DFT results

LiMgPt2Al2 (space group P-3m1) by r²SCAN -> compression modulus 128 GPa
Fe7Ga (112) (space group I4/mmm) by r²SCAN -> vacuum work function 4.14 eV
W11Al4 (space group P-1), (01-1) surface by r²SCAN -> surface energy γ 3.03 J m⁻²
Rb3Au3I8 (space group C2/c) by the study of doping limits (r2SCAN+rVV10, against HSE06's band edges) -> EC − EF at the n-type doping limit 0.04 eV
Zn3BeO4 (space group I-42m), N atom occupying an O lattice site (N_O) by r2SCAN, against HSE06's band edges -> EC − ED 2.45 eV, acceptor level above the VBM 2.02 eV, deepest defect energy level (above the VBM or below the CBM, whichever is closer) 1.37 eV
4M-yttrium fluoroselenide by r2SCAN+rVV10 -> shear elastic modulus 30 GPa, Young's modulus of elasticity 80 GPa
CsHgBrCl2 (space group P4/mmm) by r2SCAN+rVV10 -> E_f -1.38 eV atom⁻¹
CsCeCdTe3 (space group Cmcm) by r2SCAN+rVV10 -> compression modulus 20 GPa
Ni4Si (space group I4/m) by r²SCAN -> density 8.39 g/cc, formation energy with respect to competing phases 58 meV atom⁻¹, atomization energy per atom 4.93 eV atom⁻¹, DOS at the Fermi level 0.88 per eV per atom
ZrRh3Ge2 (0001) (space group P6_3/mmc) by r²SCAN -> surface energy γ 1.69 J m⁻²
Y3In2Ga3O12 garnet by HSE06 -> net magnetization 0.00 μ_B/atom
Ti2MoHg (space group P4/mmm) by r²SCAN -> compression modulus 144 GPa
Pt5SnP (001) (space group P4/mmm) by r²SCAN -> surface energy γ 0.97 J m⁻²
Fe4CoSiB2 (105) (space group I4/mcm) by r²SCAN -> surface energy γ 2.42 J m⁻²
CaLa2SnN (space group P4/mmm) by r2SCAN+rVV10 -> shear elastic modulus 48 GPa, Young's modulus of elasticity 118 GPa
ScTa(AsO4)2(SO4) (space group Cc) by r²SCAN -> net magnetization 0.00 μ_B/atom
Lu2ZrO5 (space group P-1), no spin by r²SCAN -> E_f -3.79 eV atom⁻¹
Ag6SiO4(SO4) (space group I4_1/amd), H in an interstitial position (H_i) by a hydrogen-like model (on r2SCAN's band mass) (remark: a hydrogen-like estimate) -> EC − ED 0.12 eV, deepest defect energy level (above the VBM or below the CBM, whichever is closer) 0.12 eV
MnRhAl2 (space group P4/mmm) by r2SCAN+rVV10 -> volume 13.3 A^3/atom
LiSrP (space group P6_3/mmc) by HSE06 -> volume 22.1 A^3/atom
HfCuGeAs (space group P4/nmm), (110) surface by r²SCAN -> vacuum work function 4.27 eV
Nb3Sb2Te5 (space group I-43m), pair: Sb Te by a learned potential -> minimum ΔE_swap for one atom pair (MLIP energies and geometries, no DFT relaxation) -0.01 eV, ΔE of the lowest-energy other atomic arrangement vs. the reference crystal by machine-learning force field (minimal cells, or any cell if clearly more stable than the reference, MLFF-relaxed and not DFT-relaxed) -2 meV atom⁻¹
InAlS3 (space group P6_1) by HSE06 -> calculated VBM–CBM gap 3.48 eV
MoSi2-type Zr2Pd (space group I4/mmm) by r²SCAN -> crystal elongation from the Wulff construction 1, degree of flatness of the equilibrium particle shape 1.15, weighted surface energy of the Wulff shape 1.705 J m⁻², formation energy E_f of 5 nm NPs -0.219 eV atom⁻¹, equilibrium crystal shape (ECS) sphericity Ψ 0.94
Ba2Ag5Al5 (space group Amm2) by r²SCAN -> lowest energy change on exchanging the positions of two dissimilar atoms 0.00 eV
ScNiZn (011) (space group Cmcm), treated as non-magnetic by r2SCAN+rVV10 -> vacuum work function 3.69 eV
Zr3WN6 (space group Ia-3), ion: Cu, by: interstitial, directions: 1 by r2SCAN (on a learned potential's structures, which DFT didn't relax again where its forces were small, with any size correction from that potential's own relaxations) (remark: here with no correction for the supercell's size) -> diffusion barrier of interstitial copper along the most favourable path 0.701 eV
LiCu3 (space group Cmmm) by r²SCAN -> E_f 0.00 eV atom⁻¹
Cu2NiTeO6 (space group Ibca) by r2SCAN+U -> calculated Eg^dir 1.14 eV
La3Ni2Cu3 (space group Cmcm) by r²SCAN -> volume 20.9 A^3/atom
ThTaB4 (space group Cmmm), treated as non-magnetic by r2SCAN+rVV10 -> E_f -0.68 eV atom⁻¹
CaAl4 (space group I4/mmm) by r2SCAN+rVV10 -> net magnetization 0.00 μ_B/atom